We ran harmonic transition-state theory on r²SCAN+rVV10//rev-vdW-DF2 on the reaction Ir(C2H4)2(Cp)* → Ir(C2H4)2* + (Cp)* on Ir(111) precovered with 5.0 O per nm² (1.61 nm² cell) (remark: the same calculation in rev-vdW-DF2 missed its lab check on clean surfaces' barriers; any barrier to entering the layer is left out; the saddle is mainly another motion than the bond's breaking; may be too fast, as any rise to the separated fragments isn't counted) and found that its log10 of the reactive sticking coefficient at 300 °C, neglecting site blocking by the layer is -2.3.
We ran harmonic transition-state theory on rev-vdW-DF2 on the reaction Si3H8* → SiH3SiH2SiH2* + H* on Si-terminated tetragonal WSi2(112) precovered with 6.4 Br per nm² (1.24 nm² cell) (remark: this method missed its lab check on clean surfaces' barriers; the layer has a lower arrangement that the search missed; the surface itself rearranges; the layer rearranges into a higher form than its reference, and a lower one may exist; the saddle is mainly another motion than the bond's breaking) and found that its log10 of the reactive sticking coefficient at 300 °C, neglecting site blocking by the layer is -11.0.